Calculated properties

At the r²SCAN level, Cd4SrO5 (space group I4/m) (remark: without LO-TO splitting) shows a top optical phonon of 437 cm⁻¹. At the HSE06+D3(BJ) level, trigonal SnPtTe₃S (space group P3m1, No. 156) shows a calculated band gap of 0.00 eV. At the r²SCAN level, trigonal ordered In₀.₂₅Al₀.₇₅P (space group P3m1, No. 156) (applied [0001]–[11̄00] shear of +2.25%) (remark: without LO-TO splitting) shows a top optical phonon of 461 cm⁻¹. According to HSE06, tetragonal BiZrTi (space group I4/mmm, No. 139) has an energy of formation of -0.22 eV per atom. According to LDA, monoclinic PbSn₂GeSe₈ (space group P2/m, No. 10) (applied [100]–[010] shear of +1.5%) has a density of states within about 0.4 eV of the Fermi level of 0.557 states/eV per atom. At the r²SCAN level, trigonal Al₂InAs₂Sb (space group P3m1, No. 156) shows a mean electron mass of 0.08 electron masses. According to HSE06, hexagonal Pd₅Mn (space group P6̄2m, No. 189) (remark: not the ground state) has a bulk modulus of 155 GPa. According to SevenNet-l3i5 (machine-learned potential), orthorhombic Hg₂AuBSe₂S₂ (space group Pmn2₁, No. 31) (remark: doubtful: it relaxed to a cell whose proportions differ from the given one's by over 8%; without LO-TO splitting) has a top optical phonon of 625 cm⁻¹.